With HSE06, we obtain for tetragonal Fe2AlSi (P4/mmm) a DOS near E_F (about ±0.4 eV) of 0.310 states/eV per atom.
With rVV10, we obtain for monoclinic La2PBr2 (C2/m) a DOS near E_F (about ±0.4 eV) of 0.350 states/eV per atom.
With r2SCAN+SOC, we obtain for tetragonal TaMo4 (I4/mmm) a DOS near E_F (about ±0.4 eV) of 0.457 states/eV per atom.
With PBEsol, we obtain for orthorhombic Fe4Co2Al3Si3 (Imm2) a DOS near E_F (about ±0.4 eV) of 0.355 states/eV per atom, a polycrystalline shear modulus in the Voigt-Reuss-Hill approximation of 149.2 GPa, an E_Hill of 369.0 GPa, a maximum zone-centre phonon frequency ω_max of the modelled cell of 418.4 cm-1, a mixing energy relative to Co2AlSi and Fe2AlSi in the Fm-3m structure of -37.16 meV per atom and a Poisson's ratio (Hill) of 0.237.
With r2SCAN+D3(BJ), we obtain for Pt4SSe7 (P3m1) a DOS near E_F (about ±0.4 eV) of 0.186 states/eV per atom.
With PBEsol, we obtain for Sr2CaIn3Bi6 (C2/m) a DOS near E_F (about ±0.4 eV) of 0.452 states/eV per atom, a maximum zone-centre phonon frequency ω_max of the modelled cell of 153.6 cm-1 and a mixing energy relative to SrInBi2 and CaInBi2 in the P4/mmm structure of 0.527 meV per atom.
Calculations on Ta2Nb3VN6 (P-6m2) with HISS yield a DOS near E_F (about ±0.4 eV) of 0.164 states/eV per atom.
Calculations on Sc3Zr2TiCo6 (Cmmm) (-2.4% biaxial strain in the (001) plane) with PBEsol yield a DOS near E_F (about ±0.4 eV) of 0.811 states/eV per atom, a spin polarization P close to the Fermi level of 5.22 %, a largest local spin magnetic moment μ_spin of 0.424 μ_B, an elastic strain energy of 10.22 meV per atom and a direction-averaged in-plane stress σ_ip (positive for tension) of -4.180 GPa.
Calculations on RuGe (Pnma) with rev-vdW-DF2 yield a DOS near E_F (about ±0.4 eV) of 0.845 states/eV per atom and a maximum zone-centre phonon frequency ω_max of the modelled cell of 260.2 cm-1.
With AM05, we obtain for tetragonal Co4Ni2Al5In (I4/mmm) a DOS near E_F (about ±0.4 eV) of 0.575 states/eV per atom.
With PBEsol, we obtain for rhombohedral Sn4P5N3 (R3) a DOS near E_F (about ±0.4 eV) of 0.249 states/eV per atom and a mixing energy relative to SnN2 and SnP2 in the Pa-3 structure of 62.59 meV per atom.
Calculations on TaPt2 (Cmcm) with LDA yield a DOS near E_F (about ±0.4 eV) of 0.498 states/eV per atom.